substitutional Si on Al sites at the Σ5 (210)[001] STGB in L1₂ Al3Sc, 2.68 solute atoms/nm² by PBEsol + Landauer transport (remark: the same calculation in r2SCAN missed its lab check on pure metals' clean boundaries; may not be converged) → increase in resistance-area product over the clean boundary 0.21 fΩ m², RA 1.69 fΩ m², electron reflection coefficient R (mean) 49.5 %, Landauer conductance per unit area 0.2924 ×10¹⁵ S/m²
S at the Σ19 (331)[1-10] symmetric tilt grain boundary in fcc Cu, solute in interstitial positions, 0.9 per nm² of boundary area by r2SCAN + Landauer transport (remark: this method missed its lab check on pure metals' clean boundaries; may not be converged) → increase in resistance-area product over the clean boundary 0.093 fΩ m², RA 0.347 fΩ m², electron reflection coefficient R (mean) 28.7 %, Landauer conductance per unit area 0.8246 ×10¹⁵ S/m²
substitutional W on Al sites at the θ-CuAl2 (101)[010] symmetric tilt boundary, 4.34 solute atoms/nm² by PBEsol + Landauer transport (remark: the same calculation in r2SCAN missed its lab check on pure metals' clean boundaries; a lower structure of the clean boundary exists; may not be converged) → increase in resistance-area product over the clean boundary 1.06 fΩ m², RA 1.70 fΩ m², electron reflection coefficient R (mean) 63.3 %, Landauer conductance per unit area 0.3718 ×10¹⁵ S/m²
F at the grain boundary of a Σ7 (321)[-111] symmetric tilt bicrystal of bcc Mo, solute in interstitial positions, 2.69 per nm² of boundary area by PBEsol + Landauer transport (remark: the same calculation in r2SCAN missed its lab check on pure metals' clean boundaries; may not be converged) → increase in resistance-area product over the clean boundary 0.214 fΩ m², RA 0.952 fΩ m², electron reflection coefficient R (mean) 54.0 %, Landauer conductance per unit area 0.5668 ×10¹⁵ S/m²
Cu at the Σ5 (210)[001] symmetric tilt grain boundary in fcc Rh, substituting for Rh, 1.24 solute atoms per nm² by LAK + Landauer transport (remark: the same calculation in r2SCAN missed its lab check on pure metals' clean boundaries; may not be converged) → increase in resistance-area product over the clean boundary 0.043 fΩ m², RA 0.345 fΩ m², electron reflection coefficient R (mean) 45.0 %, Landauer conductance per unit area 1.305 ×10¹⁵ S/m²
oxygen incorporated interstitially at the asymmetric Σ75 (3 -4 0)/(2 -11 10) interface between CsCl-type NiAl grains misoriented by 52.2°, site 100 of 141, sorted from most to least stable with an ML potential, 0.81 solute atoms nm⁻² by PBEsol + Landauer transport (remark: the same calculation in r2SCAN missed its lab check on pure metals' clean boundaries; may depend on the cell's size; may not be converged) → increase in resistance-area product over the clean boundary 0.069 fΩ m², RA 0.757 fΩ m², average reflection probability R for electrons incident from the (3 -4 0) grain 43.7 %, average reflection probability R for electrons incident from the (2 -11 10) grain 44.1 %, Landauer conductance per unit area 0.5798 ×10¹⁵ S/m²
O-containing (21-31) twin boundary (TB) in HCP Ru, solute in interstitial positions, 1.07 per nm² of boundary area by r2SCAN + Landauer transport (remark: this method missed its lab check on pure metals' clean boundaries; may not be converged) → increase in resistance-area product over the clean boundary 0.056 fΩ m², RA 0.823 fΩ m², electron reflection coefficient R (mean) 55.5 %, Landauer conductance per unit area 0.6747 ×10¹⁵ S/m²
B at the Σ11 (113)[1-10] symmetric tilt grain boundary in fcc Ir, interstitial, 8.16 solute atoms per nm² by PBEsol+SOC + Landauer transport (remark: the same calculation in r2SCAN missed its lab check on pure metals' clean boundaries; may not be converged) → increase in resistance-area product over the clean boundary 0.15 fΩ m², RA 0.478 fΩ m², electron reflection coefficient R (mean) 48.1 %, Landauer conductance per unit area 1.007 ×10¹⁵ S/m²